Within r2SCAN+rVV10, TlBiMgBr6 in P-31c, No. 163 is found to have an E(VB) − E(VB−1) of 0.22 eV.
Within r2SCAN, BaPd4In2 in I4/mcm is found to have a DOS at the Fermi level of 0.50 per eV per atom.